Relaxed structures from a DFT study of Rh on Si's site at the perfect 60° dislocation in Si (Fd-3m)

They can include metastable forms and reference structures, such as a clean host or a free molecule. Learned potentials proposed many of the starting structures, and made any amorphous part.

The defect in the dipole's cell (RhSi575, net moment 1 μB), relaxed in r2SCAN:
576
Lattice="18.2425 -18.9558 -1.0481 21.6862 18.9558 0.6063 0 0 15.3992" pbc="T T T"
Si 23.816 -0.39 -0.16
Si 25.95 0.461 -0.15
Si 17.627 -2.763 -0.057
Si 19.819 -16.203 0.004
Si 22.107 -15.404 0.019
Si 15.477 -3.6 0.008
Si 22.111 -3.553 -0.027
Si 24.321 -2.728 -0.004
Si 15.471 -15.434 0.057
Si 15.632 -13.083 0.126
Si 22.274 -13.035 0.069
Si 17.84 -12.252 0.083
Si 24.548 -12.27 0.113
Si 17.89 -9.891 0.104
Si 24.595 -9.874 0.111
Si 20.101 -9.085 0.082
Si 13.496 -6.838 0.143
Si 20.051 -6.72 0.052
Si 26.844 -6.644 0.128
Si 15.638 -5.954 0.086
Si 22.263 -5.92 0.053
Si 11.297 -3.184 0.142
Si 13.533 -9.157 0.169
Si 26.851 -9.072 0.172
Si 29.096 -5.754 0.192
Si 29.097 -3.298 0.15
Si 11.332 -9.89 0.334
Si 31.533 -2.627 0.35
Si 10.893 -0.935 0.331
Si 32.197 -0.311 0.433
Si 9.125 -6.152 0.475
Si 38.789 -0.426 0.506
Si 34.48 0.402 0.506
Si 6.912 -6.8 0.595
Si 9.143 -3.865 0.584
Si 34.933 2.737 0.715
Si 4.99 -2.75 0.752
Si 30.68 3.857 0.808
Si 33.011 6.76 0.87
Si 5.434 -0.415 0.966
Si 7.71 0.307 1.037
Si 1.141 0.41 0.969
Si 30.791 6.134 0.988
Si 8.402 2.617 1.133
Si 28.595 9.847 1.125
Si 29.031 0.913 1.27
Si 10.845 3.288 1.345
Si 10.843 5.743 1.3
Si 26.454 6.762 1.301
Si 13.088 9.061 1.32
Si 26.406 9.092 1.286
Si 24.304 13.061 1.346
Si 28.542 3.135 1.416
Si 17.68 5.911 1.441
Si 24.296 5.932 1.414
Si 13.096 6.634 1.365
Si 19.891 6.707 1.44
Si 19.838 9.071 1.405
Si 15.344 9.862 1.378
Si 22.049 9.874 1.379
Si 22.096 12.234 1.395
Si 15.389 12.258 1.372
Si 17.664 13.02 1.413
Si 24.458 15.413 1.415
Si 15.628 2.724 1.503
Si 17.837 3.545 1.524
Si 24.482 3.584 1.494
Si 17.829 15.389 1.459
Si 20.115 16.186 1.472
Si 22.328 2.748 1.554
Si 13.976 -0.459 1.678
Si 20.536 -0.413 1.74
Si 16.115 0.386 1.67
Si 27.161 -0.316 1.781
Si 22.71 0.406 1.755
Si 18.753 -15.402 1.94
Si 18.757 -3.569 1.884
Si 14.377 -2.81 1.928
Si 20.941 -2.76 1.876
Si 16.514 -16.239 1.958
Si 18.928 -13.041 1.997
Si 21.167 -12.239 1.995
Si 21.219 -9.871 2.006
Si 16.793 -9.099 2.033
Si 23.457 -9.081 2.025
Si 16.737 -6.746 2.011
Si 23.419 -6.701 1.99
Si 18.921 -5.929 1.969
Si 25.653 -5.884 2.03
Si 12.364 -3.91 2.046
Si 25.542 -3.5 1.954
Si 27.786 -2.619 2.016
Si 14.572 -12.263 2.059
Si 14.608 -9.927 2.089
Si 27.975 -9.92 2.115
Si 30.229 -6.618 2.141
Si 12.434 -6.192 2.12
Si 32.518 -5.878 2.245
Si 10.232 -9.166 2.299
Si 32.638 -3.491 2.28
Si 34.985 -2.761 2.344
Si 31.18 0.704 2.283
Si 10.228 -6.866 2.362
Si 35.487 -0.429 2.425
Si 37.761 0.379 2.447
Si 5.866 -5.973 2.543
Si 8.125 -2.957 2.544
Si 5.938 -3.645 2.643
Si 33.909 3.623 2.639
Si 31.684 2.961 2.692
Si 10.846 -0.9 2.776
Si 34.05 5.947 2.764
Si 2.188 -0.402 2.893
Si 4.477 0.403 2.934
Si 8.567 -0.674 2.957
Si 4.955 2.74 2.991
Si 29.703 6.827 2.969
Si 29.693 9.129 3.029
Si 7.301 3.463 3.059
Si 7.421 5.855 3.094
Si 27.533 6.064 3.25
Si 9.71 6.599 3.201
Si 11.963 9.903 3.226
Si 25.317 9.912 3.209
Si 25.348 12.243 3.249
Si 12.152 2.623 3.326
Si 14.288 5.876 3.312
Si 23.19 6.728 3.331
Si 16.483 9.071 3.313
Si 23.138 9.08 3.299
Si 18.722 9.858 3.329
Si 18.773 12.226 3.335
Si 21.014 13.026 3.33
Si 14.4 3.493 3.391
Si 27.607 3.749 3.427
Si 21.008 5.915 3.373
Si 16.522 6.691 3.352
Si 21.189 15.387 3.386
Si 23.433 16.216 3.368
Si 12.69 0.303 3.506
Si 19 2.748 3.472
Si 25.536 2.795 3.457
Si 21.184 3.558 3.458
Si 17.222 -0.424 3.639
Si 19.384 0.401 3.636
Si 23.918 -0.392 3.702
Si 26.083 0.486 3.71
Si 22.108 -3.556 3.823
Si 17.636 -2.767 3.8
Si 24.323 -2.74 3.849
Si 19.825 -16.202 3.85
Si 15.447 -15.432 3.881
Si 22.106 -15.398 3.866
Si 22.272 -13.031 3.917
Si 17.838 -12.254 3.93
Si 20.1 -9.087 3.929
Si 20.049 -6.721 3.899
Si 15.64 -5.958 3.941
Si 22.262 -5.923 3.901
Si 15.489 -3.603 3.853
Si 11.222 -3.001 3.856
Si 15.627 -13.079 3.962
Si 24.546 -12.268 3.959
Si 17.887 -9.893 3.951
Si 24.593 -9.875 3.959
Si 13.542 -9.184 4.049
Si 26.849 -9.076 4.02
Si 13.512 -6.874 4.047
Si 26.838 -6.651 3.977
Si 29.09 -5.765 4.04
Si 29.08 -3.316 3.993
Si 11.335 -9.906 4.19
Si 31.505 -2.644 4.19
Si 32.068 -0.311 4.216
Si 9.136 -6.098 4.315
Si 34.405 0.408 4.321
Si 6.922 -6.757 4.441
Si 9.136 -3.8 4.41
Si 38.801 -0.434 4.358
Si 34.895 2.739 4.528
Si 5.015 -2.754 4.617
Si 30.791 3.785 4.736
Si 33.011 6.742 4.726
Si 1.131 0.412 4.813
Si 30.796 6.083 4.849
Si 5.533 -0.427 4.856
Si 7.879 0.286 4.975
Si 8.434 2.623 4.994
Si 28.597 9.892 4.978
Si 26.416 6.871 5.14
Si 26.389 9.177 5.13
Si 10.86 3.297 5.205
Si 10.849 5.747 5.155
Si 13.1 6.636 5.218
Si 13.09 9.061 5.172
Si 15.346 9.859 5.23
Si 22.05 9.878 5.231
Si 22.098 12.237 5.248
Si 15.393 12.252 5.225
Si 24.31 13.055 5.201
Si 28.721 2.978 5.332
Si 17.674 5.909 5.293
Si 24.293 5.944 5.254
Si 19.887 6.706 5.294
Si 19.837 9.071 5.257
Si 17.667 13.013 5.263
Si 17.834 15.379 5.309
Si 24.473 15.411 5.275
Si 20.117 16.181 5.32
Si 15.616 2.725 5.351
Si 22.292 2.753 5.407
Si 17.831 3.541 5.376
Si 24.434 3.589 5.365
Si 13.844 -0.503 5.502
Si 16.011 0.376 5.506
Si 20.549 -0.415 5.571
Si 22.711 0.411 5.569
Si 18.761 -3.572 5.738
Si 20.944 -2.762 5.727
Si 27.241 -0.322 5.697
Si 16.509 -16.235 5.784
Si 18.751 -15.405 5.779
Si 18.925 -13.044 5.845
Si 21.165 -12.242 5.845
Si 23.415 -6.706 5.841
Si 18.93 -5.931 5.82
Si 12.293 -3.738 5.81
Si 25.539 -3.509 5.807
Si 14.38 -2.812 5.766
Si 14.594 -12.276 5.914
Si 14.629 -9.95 5.95
Si 21.216 -9.874 5.856
Si 16.801 -9.097 5.884
Si 23.455 -9.086 5.875
Si 16.747 -6.742 5.862
Si 12.388 -6.064 5.936
Si 25.65 -5.891 5.882
Si 27.786 -2.64 5.871
Si 27.975 -9.917 5.966
Si 30.229 -6.614 5.992
Si 10.24 -9.144 6.139
Si 32.518 -5.874 6.091
Si 32.639 -3.485 6.121
Si 10.222 -6.842 6.202
Si 34.986 -2.76 6.185
Si 35.465 -0.423 6.24
Si 31.369 0.652 6.222
Si 37.751 0.382 6.279
Si 5.882 -5.959 6.405
Si 8.187 -2.952 6.419
Si 29.09 0.878 6.41
Si 5.982 -3.629 6.511
Si 34.002 3.624 6.513
Si 31.815 2.938 6.595
Si 34.074 5.95 6.617
Si 2.164 -0.401 6.727
Si 4.435 0.412 6.745
Si 4.95 2.744 6.834
Si 29.708 6.853 6.802
Si 8.77 -0.728 6.916
Si 7.299 3.477 6.901
Si 7.418 5.864 6.94
Si 29.701 9.152 6.868
Si 27.567 3.904 7.111
Si 27.503 6.185 7.057
Si 9.709 6.604 7.05
Si 11.963 9.906 7.077
Si 25.32 9.922 7.085
Si 25.359 12.254 7.114
Si 12.158 2.593 7.187
Si 14.401 3.484 7.248
Si 14.285 5.87 7.166
Si 21.014 5.916 7.225
Si 16.52 6.687 7.206
Si 23.197 6.732 7.182
Si 16.482 9.068 7.166
Si 23.14 9.086 7.151
Si 18.721 9.856 7.182
Si 18.771 12.224 7.189
Si 21.011 13.024 7.183
Si 21.18 15.384 7.237
Si 23.42 16.214 7.213
Si 18.995 2.748 7.327
Si 25.562 2.797 7.281
Si 21.176 3.556 7.321
Si 12.755 0.278 7.431
Si 17.222 -0.419 7.455
Si 23.824 -0.399 7.535
Si 19.398 0.4 7.467
Si 25.964 0.446 7.53
Si 17.629 -2.761 7.644
Si 19.815 -16.204 7.701
Si 15.505 -15.434 7.741
Si 22.103 -15.405 7.718
Si 15.479 -3.597 7.709
Si 22.107 -3.559 7.674
Si 24.315 -2.737 7.696
Si 15.641 -13.082 7.823
Si 22.272 -13.036 7.769
Si 17.845 -12.25 7.781
Si 24.547 -12.272 7.813
Si 17.891 -9.891 7.803
Si 24.593 -9.876 7.811
Si 20.102 -9.085 7.781
Si 13.501 -6.832 7.842
Si 20.05 -6.722 7.752
Si 26.843 -6.648 7.828
Si 15.643 -5.95 7.786
Si 22.261 -5.924 7.753
Si 29.094 -3.302 7.849
Si 11.3 -3.179 7.842
Si 13.543 -9.149 7.869
Si 26.85 -9.074 7.872
Si 29.095 -5.756 7.893
Si 11.343 -9.878 8.034
Si 31.538 -2.639 8.046
Si 10.893 -0.931 8.033
Si 32.231 -0.335 8.137
Si 9.129 -6.143 8.178
Si 38.785 -0.425 8.211
Si 34.506 0.392 8.206
Si 6.914 -6.784 8.3
Si 9.145 -3.858 8.285
Si 34.984 2.725 8.386
Si 4.99 -2.751 8.454
Si 30.805 3.853 8.549
Si 33.03 6.773 8.566
Si 5.433 -0.414 8.667
Si 7.708 0.307 8.738
Si 1.139 0.408 8.671
Si 30.815 6.136 8.684
Si 8.4 2.617 8.834
Si 28.598 9.866 8.834
Si 29.05 0.925 8.852
Si 28.652 3.176 8.99
Si 10.844 3.289 9.046
Si 10.842 5.743 9.001
Si 26.431 6.836 9.029
Si 13.088 9.061 9.022
Si 26.394 9.148 9.003
Si 17.681 5.911 9.144
Si 24.297 5.94 9.106
Si 13.096 6.634 9.067
Si 19.893 6.707 9.145
Si 19.839 9.071 9.109
Si 15.344 9.863 9.08
Si 22.05 9.876 9.084
Si 22.096 12.235 9.098
Si 15.389 12.259 9.077
Si 17.664 13.021 9.115
Si 24.305 13.057 9.056
Si 24.458 15.411 9.121
Si 15.633 2.726 9.209
Si 17.844 3.547 9.236
Si 24.461 3.588 9.201
Si 17.828 15.39 9.162
Si 20.114 16.187 9.174
Si 22.314 2.751 9.26
Si 13.977 -0.458 9.379
Si 20.544 -0.411 9.439
Si 16.116 0.387 9.372
Si 27.192 -0.281 9.479
Si 22.72 0.409 9.452
Si 18.754 -15.402 9.641
Si 18.759 -3.567 9.585
Si 14.378 -2.809 9.628
Si 20.944 -2.758 9.577
Si 16.517 -16.239 9.661
Si 18.928 -13.04 9.698
Si 21.167 -12.239 9.695
Si 21.22 -9.87 9.706
Si 16.799 -9.096 9.734
Si 23.458 -9.079 9.725
Si 16.74 -6.743 9.712
Si 23.422 -6.698 9.69
Si 18.924 -5.927 9.67
Si 25.656 -5.878 9.729
Si 12.366 -3.908 9.746
Si 25.547 -3.492 9.653
Si 27.788 -2.598 9.712
Si 14.584 -12.258 9.757
Si 14.615 -9.923 9.789
Si 27.974 -9.92 9.816
Si 30.227 -6.614 9.844
Si 12.437 -6.19 9.82
Si 32.517 -5.875 9.95
Si 31.177 0.712 9.949
Si 10.239 -9.162 9.997
Si 32.634 -3.485 9.987
Si 34.982 -2.759 10.047
Si 10.231 -6.863 10.062
Si 35.48 -0.426 10.142
Si 8.124 -2.956 10.246
Si 37.756 0.381 10.155
Si 5.865 -5.97 10.25
Si 5.938 -3.643 10.347
Si 34.021 3.619 10.321
Si 31.839 2.926 10.358
Si 10.845 -0.901 10.478
Si 34.067 5.947 10.457
Si 2.185 -0.4 10.596
Si 4.475 0.403 10.635
Si 8.567 -0.674 10.659
Si 4.95 2.74 10.692
Si 29.722 6.829 10.661
Si 29.701 9.131 10.729
Si 7.298 3.463 10.76
Si 7.42 5.856 10.795
Si 27.544 6.09 10.935
Si 9.709 6.599 10.902
Si 11.962 9.905 10.928
Si 25.319 9.91 10.944
Si 12.152 2.622 11.027
Si 27.615 3.776 10.974
Si 14.288 5.876 11.013
Si 23.199 6.725 11.034
Si 16.483 9.071 11.015
Si 23.14 9.078 11.002
Si 18.722 9.858 11.031
Si 18.773 12.227 11.037
Si 25.349 12.242 10.967
Si 21.013 13.027 11.033
Si 25.56 2.808 11.149
Si 14.4 3.492 11.093
Si 21.016 5.914 11.077
Si 16.523 6.69 11.054
Si 21.187 15.388 11.088
Si 23.432 16.217 11.071
Si 12.689 0.302 11.207
Si 19.02 2.751 11.185
Si 21.212 3.558 11.183
Si 17.226 -0.422 11.338
Si 19.391 0.401 11.336
Si 23.936 -0.38 11.399
Si 26.103 0.506 11.41
Si 22.116 -3.548 11.523
Si 17.637 -2.766 11.5
Si 24.331 -2.728 11.548
Si 19.819 -16.199 11.556
Si 15.461 -15.433 11.595
Si 22.102 -15.396 11.569
Si 22.271 -13.029 11.619
Si 17.84 -12.253 11.631
Si 20.102 -9.083 11.63
Si 20.053 -6.717 11.599
Si 15.641 -5.958 11.642
Si 22.267 -5.917 11.602
Si 15.49 -3.603 11.554
Si 11.221 -3.003 11.557
Si 15.628 -13.078 11.666
Si 24.545 -12.266 11.66
Si 17.89 -9.891 11.652
Si 24.593 -9.872 11.659
Si 13.543 -9.186 11.748
Si 26.849 -9.072 11.721
Si 13.512 -6.875 11.747
Si 26.84 -6.645 11.677
Si 29.088 -5.753 11.74
Si 29.079 -3.298 11.695
Si 11.337 -9.91 11.888
Si 31.496 -2.623 11.892
Si 32.01 -0.274 11.928
Si 9.135 -6.104 12.016
Si 34.373 0.416 12.031
Si 6.922 -6.765 12.143
Si 9.136 -3.804 12.11
Si 38.798 -0.431 12.064
Si 34.916 2.737 12.249
Si 5.015 -2.752 12.32
Si 30.92 3.768 12.345
Si 33.014 6.738 12.418
Si 1.129 0.416 12.515
Si 30.803 6.065 12.54
Si 5.534 -0.426 12.557
Si 7.878 0.286 12.675
Si 8.433 2.623 12.694
Si 28.6 9.881 12.679
Si 28.838 2.984 12.754
Si 26.41 9.126 12.848
Si 10.858 3.296 12.904
Si 10.848 5.747 12.854
Si 13.099 6.636 12.917
Si 26.461 6.8 12.887
Si 13.089 9.062 12.871
Si 15.344 9.861 12.93
Si 22.05 9.874 12.933
Si 22.098 12.235 12.949
Si 15.391 12.254 12.927
Si 24.309 13.057 12.91
Si 17.677 5.906 12.993
Si 24.31 5.942 12.954
Si 19.891 6.704 12.995
Si 19.838 9.069 12.958
Si 17.665 13.016 12.965
Si 17.831 15.382 13.011
Si 24.473 15.413 12.98
Si 20.114 16.183 13.022
Si 15.618 2.722 13.051
Si 22.368 2.764 13.128
Si 17.835 3.538 13.078
Si 24.537 3.602 13.105
Si 13.844 -0.508 13.201
Si 16.011 0.373 13.205
Si 20.559 -0.408 13.269
Si 22.724 0.416 13.268
Si 18.766 -3.569 13.438
Si 20.948 -2.756 13.426
Si 27.243 -0.269 13.421
Si 16.501 -16.234 13.505
Si 18.747 -15.403 13.49
Si 18.925 -13.041 13.548
Si 21.166 -12.239 13.546
Si 23.423 -6.695 13.541
Si 18.932 -5.928 13.52
Si 12.288 -3.749 13.51
Si 25.555 -3.483 13.507
Si 14.375 -2.818 13.465
Si 14.591 -12.275 13.616
Si 21.219 -9.869 13.557
Si 16.801 -9.096 13.585
Si 23.459 -9.078 13.576
Si 16.748 -6.741 13.562
Si 12.379 -6.077 13.636
Si 25.658 -5.873 13.582
Si 27.802 -2.594 13.577
Si 14.629 -9.95 13.651
Si 27.975 -9.915 13.665
Si 30.228 -6.61 13.69
Si 10.223 -9.175 13.836
Si 32.516 -5.866 13.791
Si 32.634 -3.472 13.821
Si 10.212 -6.866 13.9
Si 34.981 -2.753 13.887
Si 35.448 -0.414 13.943
Si 31.295 0.706 13.941
Si 37.741 0.385 13.982
Si 5.882 -5.964 14.104
Si 8.186 -2.955 14.118
Si 5.983 -3.633 14.21
Si 29.008 1.04 14.187
Si 33.99 3.632 14.222
Si 31.795 2.967 14.303
Si 34.068 5.955 14.319
Si 2.166 -0.397 14.425
Si 4.436 0.414 14.445
Si 4.951 2.746 14.534
Si 29.667 6.78 14.492
Si 8.769 -0.73 14.615
Si 7.299 3.478 14.601
Si 7.419 5.866 14.639
Si 29.682 9.099 14.561
Rh 27.841 3.647 14.711
Si 9.709 6.606 14.749
Si 27.511 5.91 14.777
Si 11.963 9.909 14.775
Si 25.33 9.9 14.785
Si 25.364 12.239 14.813
Si 12.155 2.591 14.885
Si 14.397 3.482 14.944
Si 14.285 5.868 14.864
Si 21.02 5.914 14.924
Si 16.519 6.686 14.903
Si 23.206 6.725 14.882
Si 16.481 9.066 14.863
Si 23.145 9.078 14.85
Si 18.719 9.855 14.88
Si 18.77 12.223 14.887
Si 21.009 13.024 14.881
Si 21.18 15.384 14.935
Si 23.418 16.22 14.912
Si 19.008 2.747 15.022
Si 25.739 2.855 15.041
Si 21.195 3.554 15.017
Si 12.754 0.276 15.129
Si 17.222 -0.42 15.153
Si 19.399 0.399 15.164
